DFT results

ωB97M-V//r2SCAN+rVV10 gives the ligand transfer F* + MoO2Cl2 → Cl* + MoO2FCl, which hands Cl to a top Zn atom (originally bonded to 4 F and 1 O) on fluorinated wz-ZnO(10$\bar{1}$0), 11.9 F nm⁻² (simulation cell with a 1.34 nm² cross-section parallel to the surface) (remark: r2SCAN+rVV10 missed its lab check on barriers; a lower path may exist; a more strongly bound state lies off this path; includes a rearrangement after desorption; other bonds change too; the surface is metastable, as it has a lower form) an overall barrier (largest rise from any state to a later one, desorption included) of 0.39 eV.

optB88-vdW//rev-vdW-DF2 gives the reaction cyclo[C(CCH2)CHCHCHCH]* → cyclo[C(CCH2)CCHCHCH]* + H* on Co/Si-terminated CoSi2(110) (remark: the same calculation in rev-vdW-DF2 missed its lab check) an activation barrier from the adsorbed reactant of 0.61 eV and an energy of the transition state relative to the gas-phase reactant of -2.21 eV.

r2SCAN meta-GGA predicts that Au migration by the interstitial mechanism in NbN (P-6m2) has a Bader charge of Au (at the transition state) of -0.28 e, a magnetic moment of Au (at the transition state) of 0 μB, a relaxation volume (at the transition state) of 31.2 Å³, a shortest Au-N distance (at the transition state) of 1.98 Å and a shortest Au-Nb distance (at the transition state) of 2.38 Å.

r2SCAN meta-GGA gives an O atom (bonded to 4 In; 2.71 Å from the defect) at an O vacancy holding two H (charge 0; as two H on metals; the missing O was bonded to 4 In; nearest metals In at 2.1 Å, In at 2.3 Å, In at 2.4 Å, In at 2.8 Å and Zn at 3.7 Å) in amorphous indium zinc oxide with an atomic In:Zn ratio of 2:1 (remark: such values missed their lab check; a learned potential made the glass) a quadrupole coupling C_Q of ¹⁷O of -2.09 MHz and a field-gradient asymmetry η of 0.41.

HSE06-D3(BJ)//r2SCAN+rVV10 gives the etch step Cl2(g) → Cl (on a further Si) + Cl (on the site's own Si and its neighbour Si), with the surface's Si-Si and Si-Si parted (the first reaction of Cl2 near the Si-Si back bond of (*Si)(*SiH)2SiCl) on H-terminated Si(110) (one H per surface Si atom) (computational cell spanning 1.25 nm² in the surface plane) (remark: its k-points omit Γ, so the gap may be too wide) a calculated gap of the thin slab with its surface states (before the step) of 2.52 eV, a highest occupied level of the slab (before the step, relative to vacuum) of -5.72 eV, a lowest unoccupied level of the slab (before the step, relative to vacuum) of -3.20 eV, a calculated gap of the thin slab with its surface states (at the transition state) of 1.55 eV and a calculated gap of the thin slab with its surface states (with the products adsorbed) of 2.02 eV.

r2SCAN+rVV10 gives α-quartz SiO2(10-10) with 7.6 vicinal silanols per nm², after adsorbing 1.5 HCl per nm² (simulation cell with a 1.31 nm² cross-section parallel to the surface) a number of broken back bonds in the cell of 0.

HSE06 hybrid DFT predicts that a hafnium substitutional on antimony (HfSb) in antimonselite (antimony(III) selenide) (4c site, 5-fold coordinated by selenium, average site–Se distance 2.84 Å) (remark: this method missed its lab check) has a highest stable charge of 1 e and a lowest stable charge of -1 e.

r2SCAN meta-GGA predicts that H$_{\mathrm{i}}$ diffusion in Nb$_{4}$N$_{3}$ (I4/mmm) (remark: not checked against measurements; a lower path may have been missed) has a migration barrier for diffusion within the (001) plane (without zero-point energy) of 3.30 eV and a migration barrier for diffusion within the (001) plane (with zero-point energy) of 3.43 eV.